{"formula": "Zn3O(SO4)2", "sg": "P2_1/m", "case": "point defect O(i)", "xc": "r2SCAN with HSE06 band edges", "ε(2+/+) − Ev [eV]": 0.21}
{"formula": "Ca5Si2N6", "sg": "C2/m", "case": "point defect N(i)", "xc": "r2SCAN with HSE06 band edges", "remark": "further charges may be stable", "ε(3+/+) − Ev [eV]": 0.04}